compound	symmetry	theory	E_f [eV/atom]
chloroform	Pnma, No. 62	r²SCAN+D4	-0.33
La2MnGaO6	P21/c	GGA-PBE	-2.61
lithium metaarsenite	Pca2₁, No. 29	r²SCAN	-1.71
F4 Mn1 Na4 O1	Cm, No. 8	r²SCAN+U	-2.73
Ba2EuCu3O7	Pmmm	r²SCAN	-1.93
CsBaBi	Pnma	GGA-PBE	-0.73
Ba2 Bi1 Ir1 O6	R3̄, No. 148	GGA-PBE	-1.71
Al1 Ba1 Fe1 Te4	Imm2, No. 44	r²SCAN	-0.69